First-principles data

Task: estimate the r2SCAN+rVV10 result for C$_{14}$H$_{16}$AuS$_6$ (space group P$\bar{1}$).
Answer: band centre from the Fermi level (filled shells, S 3p) -4.10 eV

Task: estimate the r2SCAN result for InTiSe2 (space group P-6m2).
Answer: band centre from the Fermi level (filled shells, Se 4p) -3.24 eV